With r²SCAN+U, we obtain for WMnCd2O6 (R3, rhombohedral) a theoretical band gap of 1.95 eV. Calculations on Mn2AcAs2 (I4/mmm, tetragonal) with r2SCAN yield a largest atomic magnetic moment of 3.82 μ_B, a μ_0M of 0.00 T, an absolute DOS spin polarization at E_F of 0.0 % and an energy change from FM to the most stable non-FM ordering of -252 meV per magnetic atom.